DFT results

r2SCAN run on scandium indium nitride (ScInN2) (space group R-3m) finished: harmonic mean of the directional hole effective masses = 0.425 m₀
rSCAN run on zinc-blende CdSe (space group F-43m), -0.8% uniaxial strain along [001] finished: harmonic mean of the directional hole effective masses = 0.220 m₀, total energy per atom referenced to zero strain = 0.147 meV atom⁻¹, σ_uniaxial (tensile > 0) = -0.195 GPa [measured: unstrained CdSe (P63mc): hole mass 0.6 m_e (density-of-states)]
SCAN run on sodium indium oxide (NaInO2) (space group P63/mmc), on the lattice of CuInO2 (remark: doubtful) finished: harmonic mean of the directional hole effective masses = 2.046 m₀
PBEsol run on lead chloride (PbCl2) (space group Fm-3m), on the lattice of BaCl2 finished: harmonic mean of the directional hole effective masses = 1.748 m₀
PBEsol run on NaSbF6 (space group Fm-3m), +1.5% uniaxial strain along [111] (remark: doubtful) finished: harmonic mean of the directional hole effective masses = 5.207 m₀
PBE+D3 run on Si2As2O (space group Cmc21) finished: harmonic mean of the directional hole effective masses = 0.624 m₀
revPBE run on cubic diamond (C) finished: harmonic mean of the directional hole effective masses = 0.343 m₀ [measured: hole mass 0.75 m_e (diamond, 298 K)]
PBEsol run on cubic BN, -3% biaxial strain in the (110) plane finished: harmonic mean of the directional hole effective masses = 0.522 m₀, total energy per atom referenced to zero strain = 36.58 meV atom⁻¹, average of the two in-plane principal stresses (tension taken as positive) = -34.50 GPa
rSCAN run on indium aluminum nitride (In2AlN3) (space group P3m1), on the lattice of Ga2AlN3 finished: harmonic mean of the directional hole effective masses = 0.437 m₀
PBE run on antifluorite Na2Te, -2.4% biaxial strain in the (001) plane finished: harmonic mean of the directional hole effective masses = 0.639 m₀, total energy per atom referenced to zero strain = 4.396 meV atom⁻¹, average of the two in-plane principal stresses (tension taken as positive) = -0.906 GPa
PBEsol run on gallium aluminum phosphide (Ga2AlP3) (space group P3m1) finished: harmonic mean of the directional hole effective masses = 0.242 m₀, Voigt–Reuss–Hill shear modulus = 50.38 GPa, E_Hill = 126.3 GPa, C11 = 161.9 GPa, C12 = 52.20 GPa
PBE+D3 run on sodium oxide (Na2O) (space group Fm-3m) (remark: doubtful) finished: harmonic mean of the directional hole effective masses = 4.952 m₀
PBE run on wurtzite AlN (space group P63mc), +2% uniaxial strain along [11-20] finished: harmonic mean of the directional hole effective masses = 0.650 m₀, total energy per atom referenced to zero strain = 4.016 meV atom⁻¹, σ_uniaxial (tensile > 0) = 6.076 GPa
LDA run on potassium yttrium telluride (KYTe2) (space group R-3m) finished: harmonic mean of the directional hole effective masses = 0.298 m₀
r2SCAN run on gallium aluminum phosphide (GaAlP2) (space group P-4m2) finished: harmonic mean of the directional hole effective masses = 0.299 m₀
LDA run on beta-cristobalite-type GeO2 (space group I-42d) (remark: doubtful) finished: harmonic mean of the directional hole effective masses = 2.583 m₀
PBEsol+D3(BJ) run on GaBPSb (space group P3m1) finished: harmonic mean of the directional hole effective masses = 0.236 m₀
PBE run on AlBN2 (space group P3m1) finished: harmonic mean of the directional hole effective masses = 0.814 m₀
PBE+D3(BJ) run on CdCl2-type CdBr2 (space group R-3m), +4.5% uniaxial strain along [11-20] (remark: doubtful) finished: harmonic mean of the directional hole effective masses = 1.272 m₀
RPBE run on Sr2ZnN2 (space group I4/mmm) (remark: doubtful) finished: harmonic mean of the directional hole effective masses = 0.810 m₀
PBE+D3(BJ) run on calcium fluoride (CaF2) (space group Fm-3m) finished: harmonic mean of the directional hole effective masses = 1.972 m₀
r2SCAN run on rhombohedral Al4C3 (space group R-3m), at 20 GPa finished: harmonic mean of the directional hole effective masses = 0.825 m₀
r2SCAN run on half-Heusler NiScSb (space group F-43m), at 10 GPa finished: harmonic mean of the directional hole effective masses = 0.342 m₀
PBEsol run on zinc-blende AlAs (space group F-43m), -2% uniaxial strain along [111] finished: harmonic mean of the directional hole effective masses = 0.237 m₀, total energy per atom referenced to zero strain = 3.640 meV atom⁻¹, σ_uniaxial (tensile > 0) = -2.497 GPa